Calculated properties

compound	symmetry	theory	largest spin moment on one atom [μB]
Na2Li2NpO5	No. 8	GGA-PBEsol	0.903